crystal	space group	theory	result
Ba3Ca2Sr6	C2/m, no. 12	DFT-r2SCAN	⟨V_Bader⟩(Ba) 58.7 Å3; ⟨V_Bader⟩(Sr) 53.3 Å3; ⟨V_Bader⟩(Ca) 64.3 Å3
MgPSSe2	C2/m, no. 12	r2SCAN+rVV10	⟨V_Bader⟩(Mg) 6.0 Å3; ⟨V_Bader⟩(P) 13.3 Å3; ⟨V_Bader⟩(Se) 32.9 Å3; ⟨V_Bader⟩(S) 29.6 Å3
Li2MnNpS4	P2/m, no. 10	DFT-r2SCAN	⟨V_Bader⟩(Li) 3.8 Å3; ⟨V_Bader⟩(Mn) 11.8 Å3; ⟨V_Bader⟩(Np) 18.4 Å3; ⟨V_Bader⟩(S) 28.8 Å3
Ba4Ga3Si	Pmm2	DFT-r2SCAN	⟨V_Bader⟩(Ba) 33.3 Å3; ⟨V_Bader⟩(Ga) 36.1 Å3; ⟨V_Bader⟩(Si) 37.3 Å3